Simulation summary

[ωB97M-V/SMD//B3LYP-D4] the aqueous cleavage of the Nb-O bond of NbO(OH)2-ONbO(OH)2 (a cluster model of Nb2O5) by HCl, 3 further explicit waters, etchant at 1 mol/L, its parts already together, a path on which the metal first binds the new group (remark: this method missed its lab check; includes the metal's uptake of water; the metal may hold too few waters; forms with a further bridge, which can be much lower, were left out): electronic energy of TS1 (Nb–Cl bond formation) relative to the isolated reactants = -98.7 kJ/mol, ΔE_elec (separated reactants → INT, bond intact, new metal-bound group other than H2O) = -130.5 kJ/mol, electronic energy of the second transition state (Nb–O bond breaking) with respect to the isolated reactants = -86.9 kJ/mol, electronic energy of the exit-channel complex relative to the separated-reactant asymptote = -96.9 kJ/mol
[ωB97M-V/SMD//B3LYP-D4] aqueous cleavage of the Ge-Si bond of GeH2-Si on an edge of a ten-atom cage cut from silicon and capped with H, as on a (100) face, with Si elsewhere (a cluster model of SiGe) by OH⁻, 3 further explicit waters, etchant at 1 mol/L, direct path with no adduct (remark: this method missed its lab check; no saddle was found, so a constrained structure stands in for it): electronic energy of the first transition state relative to the separated reactants (Ge-O forms, Ge-Si breaks and H transfer) = 24.8 kJ/mol